DFT results

Calculations on CaAgP (P63/mmc, no. 194) with DFT-HSE06 yield a wavenumber of the lowest-lying optical phonon at the Brillouin zone centre (negative if imaginary) of 49.31 cm-1.

Calculations on ScBiS3 (R3c) (+0.8% uniaxial strain along [1-100]) with DFT-r2SCAN yield a volume per atom of 24.1 Å3/atom.

Calculations on PtCoZnGa (F-43m, no. 216) with DFT-r2SCAN (remark: not the ground state) yield a magnetic moment of 0.33 μB/atom.

With r²SCAN+D3(BJ), we obtain for TiPtSSe3 (Pm, no. 6) (+1.5% equibiaxial strain in (100), other strain components zero) (remark: without LO-TO splitting) a highest Γ-point phonon frequency of 410 cm-1.

With PET-OMAD-S+D3(BJ) (machine-learned potential), we obtain for InGa2AlAsSb3 (Cm) a formation energy per atom of -0.09 eV per atom.

With DFT-PBEsol, we obtain for SbTeS (C2/m, no. 12) a formation energy per atom of -0.15 eV per atom.

Calculations on MgRh2Si (Fm-3m, no. 225) with HSEsol yield a theoretical band gap of 0.00 eV.

With DFT-PBEsol, we obtain for LaRu2Ga3 (P6/mmm, no. 191) a resistivity–mean free path product in the basal plane of 19.78 10⁻¹⁶ Ω m², a product of resistivity and electron mean free path along the c direction of 8.332 10⁻¹⁶ Ω m², an isotropic Poisson ratio (VRH) of 0.329, an aggregate compressional wave velocity VP of 4.811 km s⁻¹, a transverse wave speed cT in a polycrystalline solid of 2.430 km s⁻¹ and an elastic-constant Debye temperature TD of 312.5 K.